transition-state theory on ωB97M(2)//PBE0-D3(BJ) with Lindemann falloff gives the gas-phase reaction Al(CH3CH(CH2)CH3)2(hfac) → AlH(CH3CH(CH2)CH3)(hfac) + CH3C(CH2)CH3 (hfac: hexafluoroacetylacetonate) (remark: the same calculation in ωB97M-V missed its lab check on main-group rates) a log10(k_uni/s⁻¹) at 300 °C, 100 Pa N2 buffer gas of -4.6. transition-state theory on PBE0-D3(BJ) with Lindemann falloff predicts that the gas-phase reaction SiI3OCH3 → SiHI3 + HCHO (remark: the same calculation in ωB97M-V missed its lab check on main-group rates) has a log10(k_uni/s⁻¹) at 300 °C, 100 Pa N2 buffer gas of -15.6. transition-state theory on r2SCAN+rVV10 gives the reaction Si-O + NH3 → Si-NH2 + H-O of one molecule with one Si-O bond in non-crystalline silicon oxycarbide containing 9 atom % C but no H (simulation cell Si42C10O64) (single 1.67 Å bond picked for low TS energy, attacked Si 4-fold coordinated by O, leaving O 2-fold coordinated by Si, bond angle at that O 158°) (remark: not checked against measurements; the glass is a bond-switching model; other bonds change too; may be several orders of magnitude too high; includes the molecule's move from another atom, where it may react more easily; no tunnelling or back reaction) a lg k at 25 °C (rate constant k in s⁻¹, reactant molecule already beside the bond) of 0.6. transition-state theory on ωB97M(2)//PBE0-D3(BJ) with Lindemann falloff predicts that the gas-phase reaction SiI3OC(CH3)(CHC(CH3)(O)) → CH3CCC(CH3)O + SiI3OH (remark: the same calculation in ωB97M-V missed its lab check on main-group rates) has a log10(k_uni/s⁻¹) at 300 °C, 100 Pa N2 buffer gas of -13.4. BEEF-vdW + harmonic transition-state theory on rescaled rev-vdW-DF2 geometries and vibrations gives inward transport of atomic oxygen at the silicon-terminated (112) facet of MoSi2 in its tetragonal form (1.2 O atoms/nm², from the lowest-energy site within 2.15 Å below the surface to the lowest-energy site at a depth of 2.15–4.3 Å) (remark: not checked against measurements) a log10 of the rate coefficient in 1/s at 200 °C of -0.7, a log10 of the rate coefficient in 1/s at 300 °C of 1.7 and a log10 of the rate coefficient in 1/s at 400 °C of 3.3. transition-state theory on r2SCAN-D4//PBE0-D3(BJ) with Lindemann falloff gives the gas-phase reaction cyclo[C(CH2CH3)(SiI3)CHCHCHCH] → cyclo[C(CHCH3)CHCHCHCH] + SiHI3 (remark: the same calculation in ωB97M-V missed its lab check on main-group rates) a log10(k_uni/s⁻¹) at 300 °C, 100 Pa N2 buffer gas of -10.9. RPBE + harmonic transition-state theory on rescaled rev-vdW-DF2 geometries and vibrations gives outward diffusion of C at the Rh(110) surface (1.6 C atoms/nm², from its most stable site up to 2.15 Å deep to that on the surface) a log10 of the rate coefficient in 1/s at 200 °C of 10.4, a log10 of the rate coefficient in 1/s at 300 °C of 10.9 and a log10 of the rate coefficient in 1/s at 400 °C of 11.3. r2SCAN+rVV10 + harmonic transition-state theory on rescaled rev-vdW-DF2 geometries and vibrations gives inward N diffusion at Cu(100) (1.7 N atoms/nm², from the lowest-energy site within 2.15 Å below the surface to the lowest-energy site at a depth of 2.15–4.3 Å) a log10 of the rate coefficient in 1/s at 200 °C of 7.0, a log10 of the rate coefficient in 1/s at 300 °C of 8.1 and a log10 of the rate coefficient in 1/s at 400 °C of 8.8. r2SCAN+rVV10 + harmonic transition-state theory on rescaled rev-vdW-DF2 geometries and vibrations gives O diffusing outward at the Ir(111) surface (least tightly bound of 3 adsorbed O per cell (5.2 per nm²), returning to its most stable surface site from its most stable site up to 2.15 Å below, with the others kept on the surface) (remark: not checked against measurements; rough, as the saddle is mainly a motion of other atoms) a log10 of the rate coefficient in 1/s at 200 °C of 9.6, a log10 of the rate coefficient in 1/s at 300 °C of 10.3 and a log10 of the rate coefficient in 1/s at 400 °C of 10.7. rev-vdW-DF2 + harmonic transition-state theory predicts that O out-diffusion at the Al/Sc-terminated Al3Sc(111) surface (O coverage 4.6 nm⁻² (4 per cell), least strongly bound atom, lowest-energy site at depth 2.15–4.3 Å → lowest-energy subsurface site at depth ≤ 2.15 Å, others stay on the surface) (remark: not checked against measurements; a lower route may have been missed) has a log10 of the rate coefficient in 1/s at 200 °C of 9.8, a log10 of the rate coefficient in 1/s at 300 °C of 10.4 and a log10 of the rate coefficient in 1/s at 400 °C of 10.8. transition-state theory on ωB97M(2)//PBE0-D3(BJ) with Lindemann falloff predicts that the gas-phase reaction AlH(CH3)2 → Al(CH3) + CH4 (remark: the same calculation in ωB97M-V missed its lab check on main-group rates) has a log10(k_uni/s⁻¹) at 300 °C, 100 Pa N2 buffer gas of -16.1. transition-state theory on CCSD(T)//PBE0-D3(BJ) with Lindemann falloff predicts that the gas-phase reaction Pt(MeCp)(CH3)3 → Pt(CH3)2 + cyclo[C(CH3)CHCH(CH3)CHCH] (remark: the same calculation in ωB97M-V missed its lab check on main-group rates) has a log10(k_uni/s⁻¹) at 300 °C, 100 Pa N2 buffer gas of -4.5. rev-vdW-DF2 + harmonic transition-state theory gives inward diffusion of O at the Si-terminated tetragonal WSi2(112) surface (1.2 O atoms/nm², from its most stable site on the surface to that up to 2.15 Å deep) (remark: not checked against measurements) a log10 of the rate coefficient in 1/s at 200 °C of -15.2, a log10 of the rate coefficient in 1/s at 300 °C of -10.3 and a log10 of the rate coefficient in 1/s at 400 °C of -6.8. RPBE + harmonic transition-state theory on rescaled rev-vdW-DF2 geometries and vibrations predicts that inward C diffusion at Mo(110) (carbon coverage 1.8 nm⁻², from the most favorable site on the surface to the most favorable one at most 2.15 Å beneath it) has a log10 of the rate coefficient in 1/s at 200 °C of -5.0, a log10 of the rate coefficient in 1/s at 300 °C of -1.9 and a log10 of the rate coefficient in 1/s at 400 °C of 0.2. RPBE + harmonic transition-state theory on rescaled rev-vdW-DF2 geometries and vibrations gives penetration of atomic oxygen into the silicon-terminated (10-12) surface of TaSi2 (initial state: most stable surface site, final state: most stable subsurface site down to 2.15 Å, moving atom: the most weakly adsorbed of 5 O per cell (4.9 nm⁻²), others remain adsorbed) (remark: not checked against measurements; the saddle leads to a state with a displaced host atom) a log10 of the rate coefficient in 1/s at 200 °C of -3.5, a log10 of the rate coefficient in 1/s at 300 °C of -0.6 and a log10 of the rate coefficient in 1/s at 400 °C of 1.4. RPBE + harmonic transition-state theory on rescaled rev-vdW-DF2 geometries and vibrations gives C diffusing outward at the Ru(0001) surface (1.7 C atoms/nm², from the lowest-energy site at a depth of 2.15–4.3 Å to the lowest-energy site within 2.15 Å below the surface) a log10 of the rate coefficient in 1/s at 200 °C of -7.0, a log10 of the rate coefficient in 1/s at 300 °C of -3.5 and a log10 of the rate coefficient in 1/s at 400 °C of -1.1. transition-state theory on r2SCAN-D4//PBE0-D3(BJ) with Lindemann falloff predicts that the gas-phase reaction Zn(C2H5)(dmap) → ZnH(C2H5) + CH3N(CH3)CH2C(CH3)O (dmap: 1-dimethylamino-2-propoxide) (remark: the same calculation in ωB97M-V missed its lab check on main-group rates; the saddle lies below the separated products) has a log10(k_uni/s⁻¹) at 300 °C, 100 Pa N2 buffer gas of 1.3. transition-state theory on r2SCAN+rVV10 predicts that the reaction Si-N + HF → Si-F + H-N of one molecule with one Si-N bond in a-SiBCN containing 8 at.% H (Si28B24N54C8H10 cell) (one bond picked for low TS energy, r = 1.86 Å, attacked Si coordination: 3 N + 1 C, leaving N coordination: 3 Si (107°, 119° to the bond)) (remark: not checked against measurements; the glass is a bond-switching model; this glass's gap and easiest reactions may be those of defects; the attacked bond doesn't fully break; no tunnelling or back reaction) has a lg k at 400 °C (rate constant k in s⁻¹, reactant molecule already beside the bond) of 11.2, a lg r at 400 °C (reaction frequency r per bond in s⁻¹, gas uptake equilibrated at 1 bar) of 10.9, a lg k at 900 °C (rate constant k in s⁻¹, reactant molecule already beside the bond) of 11.6 and a lg r at 900 °C (reaction frequency r per bond in s⁻¹, gas uptake equilibrated at 1 bar) of 8.9. transition-state theory on r2SCAN+rVV10 predicts that the reaction Si-OH + HF → Si-F + H2O of one molecule with one Si-OH bond in amorphous SiO2 (OH/Si = 1/6, modeled as Si36O75H6) (one representative site: d(Si–O) = 1.61 Å, ∠Si–O–H = 127°, attacked Si neighbors 4 O, leaving O neighbors 1 H + 1 Si) (remark: not checked against measurements; the glass is a bond-switching model; may be several orders of magnitude too high; the highest of 2 saddles; no tunnelling or back reaction) has a lg k at 25 °C (rate constant k in s⁻¹, reactant molecule already beside the bond) of -6.5 and a lg r at 25 °C (reaction frequency r per bond in s⁻¹, gas uptake equilibrated at 1 bar) of -6.6. RPBE + harmonic transition-state theory on rescaled rev-vdW-DF2 geometries and vibrations predicts that outward diffusion of H at the ferromagnetic Ni(111) surface (H areal density 2.1 × 10¹⁴ cm⁻², depth 2.15–4.3 Å → 0–2.15 Å, lowest-energy subsurface site in each range, w/o tunneling) has a log10 of the rate coefficient in 1/s at 200 °C of 7.6, a log10 of the rate coefficient in 1/s at 300 °C of 8.5 and a log10 of the rate coefficient in 1/s at 400 °C of 9.2. transition-state theory on r2SCAN+rVV10 predicts that the reaction Si-CH3 + HF → Si-F + CH4 of one molecule with one Si-CH3 bond in a-SiC:H with 42 at.% H (modeled as Si40C44H60) (at a representative 1.88 Å Si–C bond, with the attacked Si coordinated by 4 C, and the leaving C by 3 H and 1 Si at 106°, 108° and 120° to that bond) (remark: not checked against measurements; the glass is a bond-switching model; may be several orders of magnitude too high; no tunnelling or back reaction) has a lg k at 25 °C (rate constant k in s⁻¹, reactant molecule already beside the bond) of -20.2 and a lg r at 25 °C (reaction frequency r per bond in s⁻¹, gas uptake equilibrated at 1 bar) of -21.5. BEEF-vdW + harmonic transition-state theory on rescaled rev-vdW-DF2 geometries and vibrations predicts that H diffusing outward at the Nb(110) surface (H coverage 1.6 nm⁻², lowest-energy subsurface site (depth ≤ 2.15 Å) → lowest-energy adsorption site, no tunneling correction) has a log10 of the rate coefficient in 1/s at 200 °C of 11.3, a log10 of the rate coefficient in 1/s at 300 °C of 11.7 and a log10 of the rate coefficient in 1/s at 400 °C of 11.9. transition-state theory on r2SCAN+rVV10 gives the reaction Si-O + NH3 → Si-NH2 + H-O of one molecule with one Si-O bond in amorphous carbon-doped silicon oxide (SiCOH) with a methyl/Si molar ratio of two thirds (represented by Si27C18O45H54) (one site selected for low final-state energy, d(Si–O) = 1.63 Å, ∠Si–O–Si = 138°, attacked Si with 3 O and 1 C neighbors, leaving O with 2 Si) (remark: not checked against measurements; the glass is a bond-switching model; may be several orders of magnitude too high; rough, as the saddle's unstable mode wasn't resolved; no tunnelling or back reaction) a lg k at 25 °C (rate constant k in s⁻¹, reactant molecule already beside the bond) of 2.5 and a lg r at 25 °C (reaction frequency r per bond in s⁻¹, gas uptake equilibrated at 1 bar) of -13.0. transition-state theory on r2SCAN+rVV10 gives the reaction B-O + NH3 → B-NH2 + H-O of one molecule with one B-O bond in Si30B8O72 glass (a borosilicate with cation ratio B:Si = 4:15) (at a representative 1.36 Å B–O bond, attacked B coordinated by 3 O, leaving O by 1 B and 1 Si, B–O–Si angle 143°) (remark: not checked against measurements; the glass is a bond-switching model; may be several orders of magnitude too high; no tunnelling or back reaction) a lg k at 25 °C (rate constant k in s⁻¹, reactant molecule already beside the bond) of -11.1 and a lg r at 25 °C (reaction frequency r per bond in s⁻¹, gas uptake equilibrated at 1 bar) of -11.1.